[PBEsol] rocksalt InTe, +1.2% biaxial strain parallel to (111) (remark: without LO-TO splitting): highest zone-center phonon frequency = 87 cm⁻¹
[PBEsol] Ni3Sn (space group P63/mmc, hexagonal), uniaxial [1-100] strain of -2.4% (remark: without LO-TO splitting): highest zone-center phonon frequency = 281 cm⁻¹
[r²SCAN] BaSrNb2O6 (space group Fm-3m) (remark: without LO-TO splitting): highest zone-center phonon frequency = 717 cm⁻¹
[HSE06] PtAl (space group Pm-3m, cubic), constrained to the PtCu lattice (remark: without LO-TO splitting): highest zone-center phonon frequency = 263 cm⁻¹
[PBEsol] BaMgTe2 (space group R-3m) (remark: without LO-TO splitting): highest zone-center phonon frequency = 203 cm⁻¹
[SevenNet-l3i5 (machine-learned potential)] SbB3P2As2 (space group P3m1, trigonal), constrained to the AlB3P2As2 lattice (remark: doubtful: it relaxed to a cell whose proportions differ from the given one's by over 8%; without LO-TO splitting): highest zone-center phonon frequency = 748 cm⁻¹
[PBEsol] La3Bi6SbAs2 (space group C2/m), +1% biaxial strain in the (010) plane (remark: without LO-TO splitting): highest zone-center phonon frequency = 141 cm⁻¹
[PBEsol] RhSn2 (space group I4/mcm, tetragonal), +1% biaxial strain parallel to (110) (remark: without LO-TO splitting): highest zone-center phonon frequency = 224 cm⁻¹
[rVV10] WMo2Se2Te4 (space group P-6m2, hexagonal), -3% biaxial strain parallel to (0001) (remark: without LO-TO splitting): highest zone-center phonon frequency = 283 cm⁻¹
[PBEsol] HfZr2TiO8 (space group Pm, monoclinic), +3% biaxial strain parallel to (001) (remark: without LO-TO splitting): highest zone-center phonon frequency = 942 cm⁻¹
[r²SCAN] CrGa2 (space group P6/mmm) (remark: without LO-TO splitting): highest zone-center phonon frequency = 234 cm⁻¹
[PBEsol] wurtzite MgSe (space group P63mc, hexagonal), -3% biaxial strain parallel to (10-10) (remark: without LO-TO splitting): highest zone-center phonon frequency = 294 cm⁻¹
[PET-OMat-S (machine-learned potential)] Pt5PdSi3 (space group Amm2, orthorhombic) (remark: without LO-TO splitting): highest zone-center phonon frequency = 388 cm⁻¹
[PET-OMAD-S (machine-learned potential)] TiNb2VN4 (space group Pmm2, orthorhombic) (remark: without LO-TO splitting): highest zone-center phonon frequency = 698 cm⁻¹
[HSE06] Sr2CuZn (space group R3m) (remark: without LO-TO splitting): highest zone-center phonon frequency = 152 cm⁻¹
[r²SCAN] Cs2YbCl4 (space group I4/mmm, tetragonal), +1.5% biaxial strain parallel to (001) (remark: without LO-TO splitting): highest zone-center phonon frequency = 224 cm⁻¹